DFT results

Ni5PdFe2 (I4/mmm) by PBEsol → total magnetic moment per atom 1.2 μB per atom
Ga7AlAs7Sb (R3m), neutral Ga vacancy (site 4 of 7), 48-atom cell, from the pure elements by PBEsol → energy of formation 3.1 eV
MgHg2Zn5S8 (P3m1), Ga substituting for Zn (site 4 of 5), 1 in 15 by HSE06 → substitution energy E_sub 1.6 eV
Ca3MgPd8 (R3m), cadmium at the calcium position (next to 3 Ca, 1 Mg and 12 Pd), 1 in every 12 substituted by HSE06 (remark: doubtful) → N(E) within ~0.4 eV of EF 0.412 states/eV per atom
HfPdNiAl (P-3m1), neutral antisite palladium on the hafnium sublattice, 32 atoms/cell by LDA → N(E) within ~0.4 eV of EF 0.563 states/eV per atom
In2AlAs3 (P1), Ga substituting for In (site 1 of 4), 1 in 12 by HSE06 → substitution energy E_sub -0.2 eV
IrCo2Ni2Al5 (P4mm) by MVS → total magnetic moment per atom 0.1 μB per atom
ZrPtIn(110) surface (F-43m), 11.2 Å thick layer by r2SCAN → N(E) within ~0.2 eV of EF 1.052 states/eV per atom
SrPt2GaAl (I-4m2) by MACE-MPA-0 (machine-learned potential) → frequency of the lowest Γ-point optical mode (negative values denote imaginary frequencies) 81.42 cm^-1
ordered CuIn0.5Al0.5O2 (Imm2), magnesium at the aluminum position, 1 in every 4 substituted by HSE06 (remark: doubtful: a hybrid seldom loses a moment, so this one has probably kept a false state from its start) → theoretical largest Eg near the Fermi energy 1.963 eV, theoretical energy separation between the highest filled and lowest empty states 0.000 eV, total spin magnetic moment of the cell 0.000 Bohr magnetons, largest local spin magnetic moment μ_spin 0.193 Bohr magnetons
YHf5N6 (C2/m), (010) surface, 14.5 Å film by PET-OMat-S (machine-learned potential) → E_surf 2.6 J m-2
CsKAgSb (Ama2), (110) surface, 5.1 Å film by HSE06 → theoretical band gap Eg 0.6 eV
HfSn4Se10 (P-3m1), Te substituting for Se (site 3 of 5), 1 in 30 by HSE06+D3(BJ) → theoretical largest Eg near the Fermi energy 1.017 eV, theoretical energy separation between the highest filled and lowest empty states 1.017 eV
ordered Al0.75Ga0.25Te0.25Se0.25S0.5 (Pm) by r2SCAN → V/N 26 Å³ per atom
Eu2Ca4Sn5Pb3 (C2) by PBEsol → average distance between Sn and its 3 nearest neighbours 2.986 Å, average distance between Pb and its 3 nearest neighbours 2.992 Å
Cu5Si(10-10) surface (P-62m), 15.2 Å thick layer by LDA → workfunction 4.8 eV
CrSCl (Pmmn) by PBEsol+SOC → largest local spin magnetic moment μ_spin 2.904 Bohr magnetons, highest atom-resolved orbital moment mL in absolute value 0.026 Bohr magnetons
InGa2Te3 (Cm) by rVV10 (remark: doubtful: the gap is so narrow that the bands may be inverted) → electron effective mass 0.09 m0
Sc2IrCo(110) surface (Fm-3m), 6.7 Å thick layer by PET-OMat-S (machine-learned potential) → E_surf 1.7 J m-2
Ca3N2 (P-3m1), (10-11) surface, 17.8 Å film by LDA → E_surf 0.8 J m-2
FeSbSe(100) surface (P2_1/c), 11.3 Å thick layer by r2SCAN → IP 4.8 eV
WP4 (C2/c) by PBEsol → formation energy per atom -0.3 eV/atom
HgZn2S3, (11-20) film, about 8 Å thick (on the ordered crystal's own axes), with Se for the outermost S by HSEsol → electron affinity χ 3.9 eV
Ca8Rh (Fm-3m), (111) surface, 19.1 Å film by HSE06 → workfunction 2.8 eV